DFT results

When a single H substituting for one O in amorphous Sn–Zn oxide of composition Sn:Zn = 2:1 (charge -1, with H bonded to Zn at 1.62 Å, Zn at 1.68 Å, and 2.53 Å from the nearest O) is calculated with r2SCAN (remark: a learned potential made the glass; this method's wavenumbers just missed their lab check), the highest H vibrational frequency in the harmonic approximation is 1756 cm^-1 and the H Bader charge is -0.43 e.
We ran r2SCAN on H interstitial in amorphous In-Sn-O (In:Sn = 5:1) (charge -1, with H bonded to In at 1.87 Å, In at 1.95 Å, and 2.33 Å from the nearest O) (remark: a learned potential made the glass; this method's wavenumbers just missed their lab check) and found that its highest H vibrational frequency in the harmonic approximation is 1425 cm^-1 and its H Bader charge is -0.43 e.